Simulation summary

At the HSE level, the Pt_Si defect in 4H-carborundum (space group P63mc, #186) (4H crystal, hexagonal (h) silicon lattice site, Q = -1, electron spin 3/2, roughly C3v defect geometry) shows a total spin population on the C atoms of 1.52 electrons, a total spin population on the Pt atoms of 1.06 electrons and a total spin population on the Si atoms of 0.42 electrons.